First-principles data

## SrCuMn2O5 in P1
r2SCAN+U results
density: 5.31 g/cm³
energy above competing phases: 59 meV/atom
states at Fermi level: 0.10 per eV per atom

## fluorite-type CoSi2
r2SCAN+DMFT at 600 K with a fixed double counting, paramagnetic results
paramagnet's gap by DMFT: 0.0 eV
mass enhancement by DMFT: 1.10
largest instantaneous local moment along one axis by DMFT: 1.24 μB
paramagnet's largest lasting local moment along one axis by DMFT: 0.00 μB

## tetragonal Li2MnGe in I4/mmm, (112) surface
DFT (r2SCAN) results
remark: perhaps lowered by a distortion
surface energy: 0.42 J/m²

## CdTe
a fit to the RPA's screening (on r2SCAN's bands) results
inverse range of the screening: 1.13 Å⁻¹

## monoclinic LaV3Sb4 in Cm, (010) surface
DFT (r2SCAN) results
surface energy: 0.43 J/m²

## tetragonal InF in P4/nmm
DFT (r2SCAN) results
formation energy: -1.86 eV per atom

## tetragonal GeTeSe in I4_1/a
r2SCAN+rVV10 results
volume: 37.1 Å³ per atom

## triclinic HgWI6 in P-1
HSE06+D3 results
calculated band gap: 1.47 eV